Simulation summary

hydroxylated monoclinic HfO2(-111), with 2.3 terminal OH and 2.3 bridging OH per nm², C atom (bonded to 3 H and Al, and to Hf of the surface) of intact adsorbed AlHMe2, coverage 0.76 per nm²
functional: r2SCAN ΔSCF on r2SCAN+rVV10 geometries
remark: its lab check passed, but had no case like this; a bond of the surface opens
C 1s BE (vs. E_vac of the adsorbate-free surface, one-point calibration to experiment): 288.24 eV

amorphous Si3N4 with 4.3 NH2 and 4.3 NH per nm², C atom (in a molecule with no bond to the surface; bonded to N and 2 C) of intact adsorbed aniline, coverage 0.86 per nm²
functional: r2SCAN ΔSCF on r2SCAN+rVV10 geometries
remark: its lab check passed, but had no case like this; one small patch, and a learned potential made the glass; the surface is metastable, as it has a lower form
C 1s BE (vs. E_vac of the adsorbate-free surface, one-point calibration to experiment): 289.89 eV